Simulation summary

- Zr on Ti's site in amorphous TiB2, mean over sites: RPBE on r2SCAN geometries (remark: not checked against measurements; a learned potential made the glass; sites were chosen for an easy hop of the host's atom) binding energy to a neighbouring Ti vacancy (positive if they attract) 0.18 eV, barrier to hop into a neighbouring Ti vacancy 1.63 eV, activation energy of the vacancy hop relative to Ti's own (barrier difference less binding) -0.23 eV
- 4H-SiC (P63mc), Cl on C's site next to a vacancy of Si, on the hexagonal site of C and the quasi-cubic site of Si, net spin 1 μB at charge 0 and 0 μB at charge -1: DFT-r2SCAN (remark: this method missed its lab check) transition level above valence band (0/-1) 1.57 eV, transition level below conduction band (0/-1) 1.04 eV
- clean Al(111), band of the antisymmetric N-C stretch of CH3 bonded to N (mixed with the rock of CH3 bonded to N; the lower in wavenumber of 2 such; one mode per cell) at the reacting site after the step Hf(NMe2)4 → Hf(NMe2)3* + NMe2*, simulation cell of 1.1 nm²: r2SCAN+rVV10 (remark: such values missed their lab check in r2SCAN+rVV10; the product may have lower forms) harmonic wavenumber 1041 cm-1, harmonic wavenumber with D in place of H 817 cm-1
- La-doped polar orthorhombic HfO2 (Pca2₁) with La on 12.5% of cation sites and charge-compensating vacancies on 3.12% of O sites, (001) epitaxial film, biaxial strain of 0%, alloy modelled by one Hf28La4O62 SQS, spatially uniform switching by oxygen transit through the metal planes, via Pbcm: DFT (LDA) (remark: not checked against measurements; includes an atom's hop to another site) switching barrier 187.3 meV per formula unit, energy of the reversed state relative to the start, with the dopants left in place 55.5 meV per formula unit, spontaneous polarization (half the charge switched along c) 75.2 μC/cm²